DFT results

amorphous Sn37In33Zr30 oxide was studied in r2SCAN meta-GGA (remark: a learned potential made the glass), where its total dielectric constant (electronic + ionic) equals 17.0. Within r2SCAN meta-GGA, 73.4SiO2–13.9B2O3–7.6Na2O–5.1P2O5 glass (mol%) (remark: a learned potential made the glass) is found to have a total dielectric constant (electronic + ionic) of 4.58.